When CdZnGeSe4 in I-4, No. 82 (+2.4% uniaxial strain along [100], other dimensions held) is calculated with PBEsol, the computed min. direct gap is 0.765 eV.
We ran r²SCAN+rVV10 on Cs2PbCl6 in P-3m1, No. 164 and found that its computed min. direct gap is 1.679 eV.
When Cd3Mg2SeTe4 in I-4m2, No. 119 (at 1 GPa) is calculated with M06-SX, the computed min. direct gap is 2.078 eV.
We ran vdW-DF2 on Ga2PbBr6 in R3 and found that its computed min. direct gap is 1.921 eV.
When KCs2P in Fm-3m, No. 225 is calculated with HSE06, the computed min. direct gap is 1.643 eV and the mh* (harmonic average over directions) is 0.989 m_e.
When Cd4HgZnTe6 in P3m1, No. 156 is calculated with B3LYP, the computed min. direct gap is 1.104 eV.
When Mg2NaAlTe4 in I-42m, No. 121 (on the lattice of Mg2AgAlTe4) is calculated with PBEsol, the computed min. direct gap is 2.530 eV.
When AgMg2GaO4 in I-42m, No. 121 is calculated with HISS, the computed min. direct gap is 3.848 eV and the mh* (harmonic average over directions) is 2.083 m_e.
When B4P3N in Imm2, No. 44 (+1% biaxial strain in the (010) plane) is calculated with evGW@r²SCAN, the computed min. direct gap is 1.469 eV.
When KAuICl in R3m, No. 160 is calculated with HSE06, the computed min. direct gap is 4.527 eV.
We ran HSE12s on NaAg3HfS4 in P-43m, No. 215 (+1.12% shear strain between [001] and [110]) and found that its computed min. direct gap is 3.067 eV.
When KMgCuS2 in P2/c, No. 13 is calculated with HSE06, the computed min. direct gap is 3.711 eV.
We ran HSE06 on Cd2Hg2SeS2Te in Pm (+2% uniaxial strain along [010], other dimensions held) and found that its computed min. direct gap is 0.348 eV.
We ran HSE06 on Zn2PbO4 in Cmmm, No. 65 (on the lattice of Zn2SnO4) and found that its computed min. direct gap is 1.909 eV.
When Sc2GaAl3N6 in P3m1, No. 156 is calculated with optB86b-vdW, the computed min. direct gap is 1.891 eV.
We ran HSE06+D3 on GaAlSe2 in P-6m2 (on the lattice of GaAlTe2) and found that its computed min. direct gap is 0.994 eV.
We ran PBEsol+D3 on MgZn2SSe2 in I-4m2 and found that its computed min. direct gap is 2.048 eV.
We ran r²SCAN+D3(BJ) on LiInSSe in I2_12_12_1, No. 24 and found that its computed min. direct gap is 2.452 eV.
We ran PBEsol on AgHg2AlTe4 in I-42m (at 1.5 GPa) and found that its computed min. direct gap is 0.222 eV.
We ran HSE06 on ScY4N5 in I4/m, No. 87 (on the lattice of ScIn4N5) and found that its computed min. direct gap is 1.137 eV.
When YO2 in Immm, No. 71 is calculated with HSE06, the computed min. direct gap is 5.183 eV.
When CdGaAsS in R3m, No. 160 (-2% biaxial strain in the (0001) plane) is calculated with GW (G₀W₀@HSE06), the computed min. direct gap is 1.779 eV.
When Mg2Hg2S3Se in R3m (-3% biaxial strain in the (11-20) plane, other dimensions held) is calculated with r2SCAN, the computed min. direct gap is 0.701 eV.
When HfTiSe4 in C2/m, No. 12 is calculated with HSE06, the computed min. direct gap is 0.458 eV.
As measured, unstrained Ga2Se3 (α, sphalerite, F-43m) has a smallest direct gap of 2.1 eV. We ran DD-RSH-CAM on Ga2Se3 in I4_1md, No. 109 (+1.2% biaxial strain in the (001) plane) and found that its computed min. direct gap is 3.295 eV.
We ran r2SCAN on Al2PNbO8 in Cmmm, No. 65 and found that its computed min. direct gap is 1.513 eV.
We ran HSE06 on Al2PTaO8 in Cmmm, No. 65 and found that its computed min. direct gap is 3.131 eV.
When Y6WO12 in R-3, No. 148 (-1.2% uniaxial strain along [0001]) is calculated with HSE06, the computed min. direct gap is 4.762 eV, the strain energy is 1.385 meV per atom and the uniaxial stress σ (positive in tension) is -2.782 GPa.
We ran PBEsol on Ti2N2S in I4/mmm (remark: doubtful: the gap is so narrow that the bands may be crossed or inverted) and found that its computed min. direct gap is 0.134 eV.
We ran v2-sregTM on Mg2Zn2SSe3 in P3m1, No. 156 and found that its computed min. direct gap is 1.934 eV.
We ran SCAN0 on Cd5HgSe4Te2 in P3m1, No. 156 and found that its computed min. direct gap is 1.304 eV.
When BeGaAlSe4 in I-4 (+0.8% biaxial strain in the (001) plane) is calculated with HSE06, the computed min. direct gap is 2.716 eV, the strain energy is 0.710 meV per atom and the avg. in-plane stress (+ = tension) is 0.625 GPa.